Task: estimate the r2SCAN+rVV10 result for In₁₄N₉ (001) (#119).
Answer: vacuum work function 4.49 eV

Q: What does r2SCAN give for Pd₅Cu₂Si (041) (#55)?
A: The vacuum work function is 4.90 eV.

Task: estimate the r2SCAN result for BaFeO₃ (100) (#139).
Answer: vacuum work function 5.39 eV

Task: estimate the r2SCAN result for Pt₂PdSi (010) (#63).
Answer: vacuum work function 5.22 eV

Task: estimate the r2SCAN result for K₂Pt₈Zn (0001) (#166).
Answer: vacuum work function 2.46 eV

Q: What does r2SCAN give for LiTaIr₂ (110) (#225)?
A: The vacuum work function is 4.44 eV.

Task: estimate the r2SCAN result for ordered ScSb₀.₅As₀.₅ (001) (#129).
Answer: vacuum work function 4.51 eV

Task: estimate the r2SCAN+rVV10 result for ordered Ge₀.₂₅Si₀.₇₅ (101̄0) (#164).
Answer: vacuum work function 4.80 eV

Task: estimate the r2SCAN result for LiScAg₂ (110) (#225).
Answer: vacuum work function 3.45 eV

Task: estimate the r2SCAN result for LiCuAl (101) (#74).
Answer: vacuum work function 3.81 eV

Q: What does r2SCAN give for ThNi₅ (112̄2) (#191)?
A: The vacuum work function is 3.91 eV.

Task: estimate the r2SCAN result for RhIrP (110) (#131).
Answer: vacuum work function 5.03 eV

Task: estimate the r2SCAN+rVV10 result for TaWTe (001) (#129).
Answer: vacuum work function 4.09 eV

Q: What does PBEsol give for A15 Mo₃Al (210)?
A: The vacuum work function is 4.45 eV.

Q: What does PBEsol give for Cu₂Ga (112̄0) (#160)?
A: The vacuum work function is 4.74 eV.

Q: What does r2SCAN give for WFeSi (012) (#62)?
A: The vacuum work function is 4.53 eV.

Task: estimate the r2SCAN result for Mn₅FeCo₆ (132) (#65).
Answer: vacuum work function 4.50 eV

Task: estimate the r2SCAN result for VCr₂ (103) (#139).
Answer: vacuum work function 4.61 eV

Q: What does r2SCAN give for MnFeB (011) (#69)?
A: The vacuum work function is 3.90 eV.

Q: What does PBEsol give for PdPtInPb (010) (#63)?
A: The vacuum work function is 3.92 eV.

Task: estimate the r2SCAN result for Ti₃TaO₃N (202̄1) (#189).
Answer: vacuum work function 3.62 eV

Q: What does r2SCAN give for the (211) surface of NiSn2 (Fm-3m) (no spin)?
A: The vacuum work function is 4.47 eV.

Task: estimate the r2SCAN result for SrAgAlGe₂ (112) (#119).
Answer: vacuum work function 3.97 eV

Task: estimate the r2SCAN result for MgCu₃ (101̄1) (#166).
Answer: vacuum work function 3.77 eV